Calculated properties

[LDA] In2As2STe5 (R3m): bulk modulus = 42 GPa
[r²SCAN+SOC] NbPd₂ (#71), 4 GPa: volume = 15.3 Å³/atom
[r²SCAN] Y₂InSbO₇ (#40) (remark: without LO-TO splitting): highest zone-center phonon frequency = 814 cm-1
[r²SCAN] ordered Mg₀.₅Zn₀.₅Se₀.₇₅S₀.₂₅ (#5): mean electronic relative permittivity = 5.019, long-wavelength refractive index (mean over directions) = 2.240
[MACE-MPA-0 (machine-learned potential)] Pd₂Te (#194): formation energy = -0.27 eV/atom
[mBEEF] MoPb2 (I4/mcm): volume = 22.2 Å³/atom
[SevenNet-0 (machine-learned potential)] YZn₂Al₂ (#139): formation energy = -0.42 eV/atom
[r²SCAN+D3(BJ)] AgAs₂F₁₂ (#2) (remark: doubtful: two programs disagree under rVV10): lattice constant a = 5.057 Å
[HSE06] PtNi₅ (#65): formation energy = -0.16 eV/atom
[r²SCAN] ordered In₀.₇₅Ga₀.₂₅As₀.₇₅P₀.₂₅ (#25): volume = 26.2 Å³/atom
[PBEsol] Sc₃CuAl₃Ge₂ (#189): lowest optical phonon at the zone centre (negative if imaginary) = 140.0 cm⁻¹, resistivity from phonons at 300 K (in the basal plane) = 28.17 μΩ cm, resistivity from phonons at 300 K (along c) = 43.67 μΩ cm, electron-phonon coupling constant λ = 0.351, electrons' mean free path at 300 K = 5.891 nm
[MACE-MPA-0 (machine-learned potential)] NbRu₂Ni (#123): formation energy = -0.18 eV/atom
[PBEsol] Co₃Si (#221), +1.5% equibiaxial strain in (111), other strain components zero: calculated band gap = 0.00 eV; vs experimental value: unstrained Co3Si (phase not stated): band gap = 0 eV (metallic, no gap)
[HSE06] Cu2Ga2GeO6 (C2/m), at 9 GPa (remark: without LO-TO splitting): highest zone-center phonon frequency = 768 cm-1
[PBEsol] Pt₃Sn₂S₂ (#166) (remark: doubtful: the cell is unstable against strain in DFT): elastic constant C11 = 76.08 GPa, elastic constant C12 = 84.10 GPa, elastic constant C13 = 69.04 GPa, elastic constant C33 = 179.8 GPa, elastic constant C44 = 29.92 GPa
[TPSS] ordered Na₀.₅Li₀.₅O (#187): mean electron effective mass = 0.55 m_e
[PBEsol] InAlO₃ (#221): density of states within about 0.2 eV of the Fermi level = 0.284 states/eV per atom, shear modulus (Hill average) = 88.76 GPa, Young's modulus (Hill average) = 231.1 GPa, elastic constant C11 = 294.6 GPa, elastic constant C12 = 144.5 GPa, elastic constant C44 = 99.30 GPa
[TM] HfCoCuSi₂ (#119), constrained to the HfRhCuSi₂ lattice: density of states within about 0.2 eV of the Fermi level = 0.661 states/eV per atom
[PBEsol] LuSeF (#63): energy relative to the P4/nmm structure = -8.13 meV/atom
[PET-OMat-S (machine-learned potential)] Ga7P3N2Sb2 (R3m): formation energy = -0.07 eV/atom
[HSE06] cubic perovskite strontium metasilicate: calculated band gap = 4.64 eV
[HSE06+D3] C₃IN (#11), 1.5 GPa: calculated band gap = 3.96 eV
[PBEsol] ω-Nb (P6/mmm): lowest optical phonon at the zone centre (negative if imaginary) = -172.8 cm⁻¹
[HISS] Zn₃TeN₄ (#121): elastic constant C13 = 132.2 GPa, elastic constant C33 = 227.9 GPa, elastic constant C44 = 117.8 GPa, Poisson's ratio (Hill average) = 0.287, longitudinal speed of sound in a polycrystal = 6.514 km/s, transverse speed of sound in a polycrystal = 3.561 km/s